Q: What does MACE-MPA-0 (machine-learned potential) give for a free-standing 2D crystal of ZrHfS2Se2 (-1% biaxial strain in its plane)?
A: The energy relative to the unstrained cell is 2.024 meV/atom and the mean in-plane stress, positive in tension is -0.824 N/m.

Task: estimate the DFT-LDA result for BiBa3NaO6 (R-3c, rhombohedral) (-2% uniaxial strain along [1-100]).
Answer: energy relative to the unstrained cell 2.527 meV/atom and uniaxial stress, positive in tension -2.305 GPa

Q: What does GFN1-xTB (tight binding) give for Ga2InN3 (Cm, monoclinic) (+1% biaxial strain in the (100) plane)?
A: The energy relative to the unstrained cell is 1.297 meV/atom and the mean in-plane stress, positive in tension is 1.440 GPa.

Task: estimate the optB86b-vdW result for ScZn2CuSe4 (I-42m, tetragonal) (-1% biaxial strain in the (001) plane).
Answer: energy relative to the unstrained cell 0.769 meV/atom and mean in-plane stress, positive in tension -0.505 GPa

Task: estimate the PET-OMAD-S (machine-learned potential) result for AgW3 (P2/m, monoclinic) (+3% biaxial strain in the (010) plane).
Answer: energy relative to the unstrained cell 34.27 meV/atom and mean in-plane stress, positive in tension 10.75 GPa

Q: What does r²SCAN give for a sheet of ZrPtSe2Te2 (+3% biaxial strain in its plane)?
A: The energy relative to the unstrained cell is 16.88 meV/atom and the mean in-plane stress, positive in tension is 2.067 N/m.

Task: estimate the Buckingham (force field) result for rutile titanium dioxide (+1.5% biaxial strain in the (001) plane).
Answer: energy relative to the unstrained cell 6.225 meV/atom and mean in-plane stress, positive in tension 6.430 GPa

Q: What does SevenNet-0 (machine-learned potential) give for Tl2Ni3CrSe4 (P-4m2, tetragonal) (-0.5% uniaxial strain along [001]) (remark: doubtful: it relaxed to a cell whose proportions differ from the given one's by over 8%)?
A: The energy relative to the unstrained cell is 0.032 meV/atom and the uniaxial stress, positive in tension is -0.100 GPa.

Task: estimate the GGA-PBEsol result for LiAgTa2O6 (R3) (-1% biaxial strain in the (0001) plane).
Answer: energy relative to the unstrained cell 1.860 meV/atom and mean in-plane stress, positive in tension -2.328 GPa

Task: estimate the GGA-PBEsol result for Li4Cl3Br (C2/m, monoclinic) (+3% biaxial strain in the (001) plane).
Answer: energy relative to the unstrained cell 5.653 meV/atom and mean in-plane stress, positive in tension 1.746 GPa

Q: What does GFN1-xTB (tight binding) give for InGa2P3 (P3m1) (-3% uniaxial strain along [0001], other dimensions held)?
A: The energy relative to the unstrained cell is 9.431 meV/atom and the uniaxial stress, positive in tension is -4.405 GPa.

Q: What does PBE+D3(BJ) give for rhombohedral antimony (R-3m, rhombohedral) (+1% biaxial strain in the (0001) plane)?
A: The energy relative to the unstrained cell is 2.058 meV/atom and the mean in-plane stress, positive in tension is 1.021 GPa.

Q: What does MACE-MPA-0 (machine-learned potential) give for InNa5Ge2 (P21/m, monoclinic) (-0.8% uniaxial strain along [100])?
A: The energy relative to the unstrained cell is 0.130 meV/atom and the uniaxial stress, positive in tension is -0.186 GPa.

Task: estimate the PET-OMat-S (machine-learned potential) result for Si7C (P-43m, cubic) (+1.6% biaxial strain in the (111) plane).
Answer: energy relative to the unstrained cell 6.385 meV/atom and mean in-plane stress, positive in tension 3.579 GPa

Task: estimate the PBE+D3(BJ) result for Al2SeS (P-6m2, hexagonal) (-0.75% biaxial strain in the (0001) plane).
Answer: energy relative to the unstrained cell 0.988 meV/atom and mean in-plane stress, positive in tension -0.921 GPa

Task: estimate the SevenNet-l3i5+D3(BJ) (machine-learned potential) result for AlSc4N5 (I4/mmm, tetragonal) (-2% uniaxial strain along [100]).
Answer: energy relative to the unstrained cell 5.094 meV/atom and uniaxial stress, positive in tension -7.692 GPa